Computed values

compound; space group; case; method; HSE06 electron DOS mass [m_0]
Ga2Mg3Se6; C2; carriers: electrons; HSE06 with spin-orbit coupling where it matters, at 300 K; 0.20
Al3InSb4; P-43m; -; HSE06 with spin-orbit coupling where it matters, at 300 K; 0.32
BiBa6P3; P2_1/m; -; HSE06 with spin-orbit coupling where it matters, at 300 K; 0.70
Ca2SnO4; Pbam; -; HSE06 with spin-orbit coupling where it matters, at 300 K; 0.39
In2AlP3; I-4m2; -; HSE06 with spin-orbit coupling where it matters, at 300 K; 0.18
Mg4Te3Se; P-4m2; -; HSE06 with spin-orbit coupling where it matters, at 300 K; 0.22
CdIn2GeN4; I-42m; -; HSE06 with spin-orbit coupling where it matters, at 300 K; 0.11
β-GaO2H; Pmn2_1; -; HSE06 with spin-orbit coupling where it matters, at 300 K; 0.32